Simulation summary

| Compound | Symmetry | Functional | Result |
|---|---|---|---|
| IrCa₃C₄ | C2/m | GGA-PBEsol | lowest zone-center optical phonon frequency (negative if imaginary) 103.5 cm-1 |
| Ag₂Pd₃Mg | P3̄m1 | WC | calculated band gap 0.00 eV |